First-principles data

Q: What does r²SCAN give for YHfGe (I4/mmm)?
A: The saturation magnetization is 0.22 T and the spin polarization of the density of states at the Fermi level is -2 %.